PET-OMAD-S (machine-learned potential) run on Pb4Te3Se (space group Pm-3m) (remark: doubtful: the cell and its end members may not have kept one structure) finished: enthalpy of mixing ΔH_mix from the Fm3̄m end members PbTe and PbSe = 20.77 meV atom⁻¹